Simulation summary

Calculations on the (001) surface of SrSmNiO4 (space group I4mm) with DFT (r2SCAN) yield a surface formation energy of 0.98 J/m^2.
With r2SCAN+rVV10, we obtain for As2 Ga1 Ge2 Li1 Si5 (01-17) (space group No. 156) (remark: perhaps lowered by a distortion) a surface formation energy of 1.11 J/m^2.